* Mg2NbN3 in C2/c: DFT (r2SCAN) ρ_calc 4.91 g/cm3, energy relative to the most stable decomposition products 32 meV per atom, cohesive energy Ec 5.25 eV atom⁻¹